DFT results

Compound  Symmetry  Theory  Formation enthalpy [eV atom⁻¹]
Bi2Pd2SbSn  Cm, no. 8  BEEF-vdW  -0.24